First-principles data

| formula | system | method | remark | result |
|---|---|---|---|---|
| gaseous AuMe(PMe3) | name: methyl(trimethylphosphine)gold | G0W0@ωB97X-D3(BJ)//ωB97X-D3(BJ) | not checked against measurements | electron binding energy of occupied level 1, numbered downward from the highest with degenerate levels taken together 8.2 eV; electron binding energy of occupied level 2, numbered downward from the highest with degenerate levels taken together 9.2 eV; electron binding energy of occupied level 3, numbered downward from the highest with degenerate levels taken together 9.9 eV; electron binding energy of occupied level 4, numbered downward from the highest with degenerate levels taken together 10.0 eV; electron binding energy of occupied level 5, numbered downward from the highest with degenerate levels taken together 12.5 eV; electron binding energy of occupied level 6, numbered downward from the highest with degenerate levels taken together 12.7 eV |
| gaseous Pd(CO)2 | name: dicarbonylpalladium | G0W0@ωB97X-D3(BJ)//ωB97X-D3(BJ) | not checked against measurements | electron binding energy of occupied level 1, numbered downward from the highest with degenerate levels taken together 8.4 eV; electron binding energy of occupied level 2, numbered downward from the highest with degenerate levels taken together 9.1 eV; electron binding energy of occupied level 3, numbered downward from the highest with degenerate levels taken together 9.8 eV; electron binding energy of occupied level 4, numbered downward from the highest with degenerate levels taken together 14.8 eV; electron binding energy of occupied level 5, numbered downward from the highest with degenerate levels taken together 16.7 eV; electron binding energy of occupied level 6, numbered downward from the highest with degenerate levels taken together 19.6 eV |
| gaseous ZrMe(OMe) | name: methoxo(methyl)zirconium | G0W0@ωB97X-D3(BJ)//ωB97X-D3(BJ) | not checked against measurements; a ground state's spin is unsure | electron binding energy of occupied level 1, numbered downward from the highest with degenerate levels taken together 6.3 eV; electron binding energy of occupied level 2, numbered downward from the highest with degenerate levels taken together 6.4 eV; electron binding energy of occupied level 3, numbered downward from the highest with degenerate levels taken together 9.2 eV; electron binding energy of occupied level 4, numbered downward from the highest with degenerate levels taken together 10.9 eV; electron binding energy of occupied level 5, numbered downward from the highest with degenerate levels taken together 13.3 eV; electron binding energy of occupied level 6, numbered downward from the highest with degenerate levels taken together 15.3 eV |
| gaseous SiF(NHMe) | name: fluoro(methylamido)silicon | G0W0@ωB97X-D3(BJ)//ωB97X-D3(BJ) | - | electron binding energy of occupied level 1, numbered downward from the highest with degenerate levels taken together 9.6 eV; electron binding energy of occupied level 2, numbered downward from the highest with degenerate levels taken together 10.3 eV; electron binding energy of occupied level 3, numbered downward from the highest with degenerate levels taken together 13.8 eV; electron binding energy of occupied level 4, numbered downward from the highest with degenerate levels taken together 14.9 eV; electron binding energy of occupied level 5, numbered downward from the highest with degenerate levels taken together 15.2 eV; electron binding energy of occupied level 6, numbered downward from the highest with degenerate levels taken together 15.5 eV |
| gaseous SiCl2(PH3) | name: dichloro(phosphine)silicon | G0W0@ωB97X-D3(BJ)//ωB97X-D3(BJ) | - | electron binding energy of occupied level 1, numbered downward from the highest with degenerate levels taken together 8.7 eV; electron binding energy of occupied level 2, numbered downward from the highest with degenerate levels taken together 11.0 eV; electron binding energy of occupied level 3, numbered downward from the highest with degenerate levels taken together 11.5 eV; electron binding energy of occupied level 4, numbered downward from the highest with degenerate levels taken together 12.3 eV; electron binding energy of occupied level 5, numbered downward from the highest with degenerate levels taken together 13.1 eV; electron binding energy of occupied level 6, numbered downward from the highest with degenerate levels taken together 13.2 eV |
| gaseous LaH(OMe)2 | name: hydridodimethoxolanthanum | G0W0@ωB97X-D3(BJ)//ωB97X-D3(BJ) | not checked against measurements | electron binding energy of occupied level 1, numbered downward from the highest with degenerate levels taken together 8.3 eV; electron binding energy of occupied level 2, numbered downward from the highest with degenerate levels taken together 9.9 eV; electron binding energy of occupied level 3, numbered downward from the highest with degenerate levels taken together 10.1 eV; electron binding energy of occupied level 4, numbered downward from the highest with degenerate levels taken together 13.7 eV; electron binding energy of occupied level 5, numbered downward from the highest with degenerate levels taken together 14.2 eV; electron binding energy of occupied level 6, numbered downward from the highest with degenerate levels taken together 14.9 eV |
| gaseous SrCp | name: (cyclopentadienyl)strontium | G0W0@ωB97X-D3(BJ)//ωB97X-D3(BJ) | not checked against measurements | electron binding energy of occupied level 1, numbered downward from the highest with degenerate levels taken together 5.2 eV; electron binding energy of occupied level 2, numbered downward from the highest with degenerate levels taken together 8.4 eV; electron binding energy of occupied level 3, numbered downward from the highest with degenerate levels taken together 12.7 eV; electron binding energy of occupied level 4, numbered downward from the highest with degenerate levels taken together 12.8 eV; electron binding energy of occupied level 5, numbered downward from the highest with degenerate levels taken together 13.3 eV; electron binding energy of occupied level 6, numbered downward from the highest with degenerate levels taken together 17.2 eV |
| gaseous NbCl4(OSiMe3) | name: tetrachloro(trimethylsiloxo)niobium | G0W0@ωB97X-D3(BJ)//ωB97X-D3(BJ) | not checked against measurements | electron binding energy of occupied level 1, numbered downward from the highest with degenerate levels taken together 10.6 eV; electron binding energy of occupied level 2, numbered downward from the highest with degenerate levels taken together 11.1 eV; electron binding energy of occupied level 3, numbered downward from the highest with degenerate levels taken together 11.3 eV; electron binding energy of occupied level 4, numbered downward from the highest with degenerate levels taken together 11.5 eV; electron binding energy of occupied level 5, numbered downward from the highest with degenerate levels taken together 11.9 eV; electron binding energy of occupied level 6, numbered downward from the highest with degenerate levels taken together 12.4 eV |
| gaseous SeMe(CF3) | name: methyl(trifluoromethyl)selenium | G0W0@ωB97X-D3(BJ)//ωB97X-D3(BJ) | - | electron binding energy of occupied level 1, numbered downward from the highest with degenerate levels taken together 9.5 eV; electron binding energy of occupied level 2, numbered downward from the highest with degenerate levels taken together 12.1 eV; electron binding energy of occupied level 3, numbered downward from the highest with degenerate levels taken together 13.1 eV; electron binding energy of occupied level 4, numbered downward from the highest with degenerate levels taken together 15.3 eV; electron binding energy of occupied level 5, numbered downward from the highest with degenerate levels taken together 15.4 eV; electron binding energy of occupied level 6, numbered downward from the highest with degenerate levels taken together 15.4 eV |
| gaseous SiH2ClBr | name: bromochlorosilane | G0W0@ωB97X-D3(BJ)//ωB97X-D3(BJ) | - | electron binding energy of occupied level 1, numbered downward from the highest with degenerate levels taken together 11.3 eV; electron binding energy of occupied level 2, numbered downward from the highest with degenerate levels taken together 12.2 eV; electron binding energy of occupied level 3, numbered downward from the highest with degenerate levels taken together 13.8 eV; electron binding energy of occupied level 4, numbered downward from the highest with degenerate levels taken together 14.3 eV; electron binding energy of occupied level 5, numbered downward from the highest with degenerate levels taken together 14.4 eV; electron binding energy of occupied level 6, numbered downward from the highest with degenerate levels taken together 18.4 eV |
| gaseous HfCp2Me | name: bis(cyclopentadienyl)(methyl)hafnium | G0W0@ωB97X-D3(BJ)//ωB97X-D3(BJ) | not checked against measurements | electron binding energy of occupied level 1, numbered downward from the highest with degenerate levels taken together 5.5 eV; electron binding energy of occupied level 2, numbered downward from the highest with degenerate levels taken together 8.7 eV; electron binding energy of occupied level 3, numbered downward from the highest with degenerate levels taken together 8.9 eV; electron binding energy of occupied level 4, numbered downward from the highest with degenerate levels taken together 9.3 eV; electron binding energy of occupied level 5, numbered downward from the highest with degenerate levels taken together 9.4 eV; electron binding energy of occupied level 6, numbered downward from the highest with degenerate levels taken together 12.6 eV |
| gaseous Mo(CO)4(NH3) | name: amminetetracarbonylmolybdenum | G0W0@ωB97X-D3(BJ)//ωB97X-D3(BJ) | not checked against measurements | electron binding energy of occupied level 1, numbered downward from the highest with degenerate levels taken together 7.4 eV; electron binding energy of occupied level 2, numbered downward from the highest with degenerate levels taken together 7.7 eV; electron binding energy of occupied level 3, numbered downward from the highest with degenerate levels taken together 13.0 eV; electron binding energy of occupied level 4, numbered downward from the highest with degenerate levels taken together 13.1 eV; electron binding energy of occupied level 5, numbered downward from the highest with degenerate levels taken together 13.8 eV; electron binding energy of occupied level 6, numbered downward from the highest with degenerate levels taken together 14.2 eV |
| gaseous ZrOF2 | name: difluorooxozirconium | G0W0@ωB97X-D3(BJ)//ωB97X-D3(BJ) | not checked against measurements | electron binding energy of occupied level 1, numbered downward from the highest with degenerate levels taken together 11.6 eV; electron binding energy of occupied level 2, numbered downward from the highest with degenerate levels taken together 11.6 eV; electron binding energy of occupied level 3, numbered downward from the highest with degenerate levels taken together 12.0 eV; electron binding energy of occupied level 4, numbered downward from the highest with degenerate levels taken together 14.6 eV; electron binding energy of occupied level 5, numbered downward from the highest with degenerate levels taken together 14.9 eV; electron binding energy of occupied level 6, numbered downward from the highest with degenerate levels taken together 15.5 eV |
| gaseous ZnEt(OMe) | name: ethyl(methoxo)zinc | G0W0@ωB97X-D3(BJ)//ωB97X-D3(BJ) | - | electron binding energy of occupied level 1, numbered downward from the highest with degenerate levels taken together 9.7 eV |
| gaseous TeMe2 | name: dimethyltellurium | G0W0@ωB97X-D3(BJ)//ωB97X-D3(BJ) | - | electron binding energy of occupied level 1, numbered downward from the highest with degenerate levels taken together 7.7 eV |
| gaseous AlMe2(CH2tBu) | name: dimethyl(neopentyl)aluminium | G0W0@ωB97X-D3(BJ)//ωB97X-D3(BJ) | - | electron binding energy of occupied level 1, numbered downward from the highest with degenerate levels taken together 9.4 eV |
| gaseous Sn(vinyl)4 | name: tetravinyltin | G0W0@ωB97X-D3(BJ)//ωB97X-D3(BJ) | - | electron binding energy of occupied level 1, numbered downward from the highest with degenerate levels taken together 9.8 eV |
| gaseous GaH2(AsH3) | name: (arsine)dihydridogallium | G0W0@ωB97X-D3(BJ)//ωB97X-D3(BJ) | not checked against measurements | electron binding energy of occupied level 1, numbered downward from the highest with degenerate levels taken together 6.8 eV; electron binding energy of occupied level 2, numbered downward from the highest with degenerate levels taken together 10.3 eV; electron binding energy of occupied level 3, numbered downward from the highest with degenerate levels taken together 10.7 eV; electron binding energy of occupied level 4, numbered downward from the highest with degenerate levels taken together 10.8 eV; electron binding energy of occupied level 5, numbered downward from the highest with degenerate levels taken together 11.1 eV; electron binding energy of occupied level 6, numbered downward from the highest with degenerate levels taken together 14.2 eV |
| gaseous Mn(EtCp)(OH) | name: (ethylcyclopentadienyl)(hydroxo)manganese | G0W0@ωB97X-D3(BJ)//ωB97X-D3(BJ) | not checked against measurements | electron binding energy of occupied level 1, numbered downward from the highest with degenerate levels taken together 7.9 eV; electron binding energy of occupied level 2, numbered downward from the highest with degenerate levels taken together 7.9 eV; electron binding energy of occupied level 3, numbered downward from the highest with degenerate levels taken together 8.6 eV; electron binding energy of occupied level 4, numbered downward from the highest with degenerate levels taken together 8.9 eV; electron binding energy of occupied level 5, numbered downward from the highest with degenerate levels taken together 9.7 eV; electron binding energy of occupied level 6, numbered downward from the highest with degenerate levels taken together 10.2 eV |
| gaseous PH(SiH3) | name: hydrido(silyl)phosphorus | G0W0@ωB97X-D3(BJ)//ωB97X-D3(BJ) | not checked against measurements | electron binding energy of occupied level 1, numbered downward from the highest with degenerate levels taken together 9.6 eV; electron binding energy of occupied level 2, numbered downward from the highest with degenerate levels taken together 10.2 eV; electron binding energy of occupied level 3, numbered downward from the highest with degenerate levels taken together 10.6 eV; electron binding energy of occupied level 4, numbered downward from the highest with degenerate levels taken together 12.2 eV; electron binding energy of occupied level 5, numbered downward from the highest with degenerate levels taken together 12.8 eV; electron binding energy of occupied level 6, numbered downward from the highest with degenerate levels taken together 13.1 eV |
| gaseous TiMeF | name: fluoro(methyl)titanium | G0W0@ωB97X-D3(BJ)//ωB97X-D3(BJ) | not checked against measurements | electron binding energy of occupied level 1, numbered downward from the highest with degenerate levels taken together 7.4 eV; electron binding energy of occupied level 2, numbered downward from the highest with degenerate levels taken together 8.4 eV; electron binding energy of occupied level 3, numbered downward from the highest with degenerate levels taken together 9.6 eV; electron binding energy of occupied level 4, numbered downward from the highest with degenerate levels taken together 9.7 eV; electron binding energy of occupied level 5, numbered downward from the highest with degenerate levels taken together 13.6 eV; electron binding energy of occupied level 6, numbered downward from the highest with degenerate levels taken together 13.6 eV |
| gaseous NiCl(OH) | name: chloro(hydroxo)nickel | G0W0@ωB97X-D3(BJ)//ωB97X-D3(BJ) | not checked against measurements | electron binding energy of occupied level 1, numbered downward from the highest with degenerate levels taken together 11.4 eV; electron binding energy of occupied level 2, numbered downward from the highest with degenerate levels taken together 11.4 eV; electron binding energy of occupied level 3, numbered downward from the highest with degenerate levels taken together 11.6 eV; electron binding energy of occupied level 4, numbered downward from the highest with degenerate levels taken together 11.7 eV; electron binding energy of occupied level 5, numbered downward from the highest with degenerate levels taken together 11.9 eV; electron binding energy of occupied level 6, numbered downward from the highest with degenerate levels taken together 12.2 eV |
| gaseous BMe2(OEt) | name: ethoxydimethylborane | G0W0@ωB97X-D3(BJ)//ωB97X-D3(BJ) | - | electron binding energy of occupied level 1, numbered downward from the highest with degenerate levels taken together 10.7 eV; electron binding energy of occupied level 2, numbered downward from the highest with degenerate levels taken together 11.3 eV; electron binding energy of occupied level 3, numbered downward from the highest with degenerate levels taken together 12.1 eV; electron binding energy of occupied level 4, numbered downward from the highest with degenerate levels taken together 13.1 eV; electron binding energy of occupied level 5, numbered downward from the highest with degenerate levels taken together 13.4 eV; electron binding energy of occupied level 6, numbered downward from the highest with degenerate levels taken together 13.6 eV |
| gaseous InCl2(PH3) | name: dichloro(phosphine)indium | G0W0@ωB97X-D3(BJ)//ωB97X-D3(BJ) | not checked against measurements | electron binding energy of occupied level 1, numbered downward from the highest with degenerate levels taken together 8.3 eV; electron binding energy of occupied level 2, numbered downward from the highest with degenerate levels taken together 10.8 eV; electron binding energy of occupied level 3, numbered downward from the highest with degenerate levels taken together 11.0 eV; electron binding energy of occupied level 4, numbered downward from the highest with degenerate levels taken together 11.3 eV; electron binding energy of occupied level 5, numbered downward from the highest with degenerate levels taken together 11.5 eV; electron binding energy of occupied level 6, numbered downward from the highest with degenerate levels taken together 11.9 eV |